MgCN2 in R-3m, No. 166, -2% strain applied along the [0001] axis
functional: DFT (r2SCAN)
hole conductivity effective mass (directional harmonic mean): 1.157 m₀
ΔE vs. the undeformed cell: 4.993 meV atom⁻¹
axial stress under uniaxial loading (tensile positive): -7.274 GPa

C4H8N2O4 in C2/m, No. 12, at a pressure of 2 GPa
functional: MN12-SX
computed direct gap Eg,dir: 4.690 eV

SnAuNi4 in C2/m, No. 12
functional: SevenNet-0 (machine-learned potential)
enthalpy of formation: -0.06 eV atom⁻¹

C12H12N2Po2 in P-1, No. 2
functional: rVV10
me*: 0.43 m₀

C3H7PO2 in P-1, No. 2, at a pressure of 4 GPa
functional: rVV10
remark: doubtful
me*: 2.71 m₀

PtSnO4 in Cmmm, No. 65, -0.75% isotropic strain within the (100) plane
functional: rev-vdW-DF2
ΔE vs. the undeformed cell: 2.505 meV atom⁻¹
mean in-plane stress σ∥ (positive = tensile): -4.186 GPa

BiAuSr in P63/mmc, No. 194
functional: vdW-DF3-opt2
elastic modulus C44: 20.03 GPa
Poisson's ratio (Voigt–Reuss–Hill average): 0.280
longitudinal sound velocity vl (polycrystalline): 2.902 km/s
transverse wave speed cT in a polycrystalline solid: 1.604 km/s
Debye temperature derived from elastic moduli: 172.4 K

Ti2Ca2O5 in Pmmm, No. 47
functional: DFT (r2SCAN)
mass density: 3.742 g/cm^3
average nearest-neighbour interatomic distance: 2.070 Å
unit cell dimension a: 3.753 Å
unit-cell edge length b: 3.894 Å
unit-cell parameter c: 7.770 Å
average distance from the Ca site to its 10 nearest neighbors: 2.699 Å